Calculations on the pair of an off-centre F in a vacant Ru site and a substitutional S on the Ru site in Ru (P6₃/mmc) (96-site supercell) with r2SCAN (remark: the two sharing one site, which wasn't tried, may be lower) yield a pair separation r(F–S) for the most stable structure identified of 2.58 angstrom.